HSE06 run on 2H-molybdenum(IV) telluride, Li replacing Mo finished: distance from the Li atom to its nearest neighbour, Te (charge -3) = 2.74 Å, displacement of the Li atom from the lattice site (charge -3) = 0.12 Å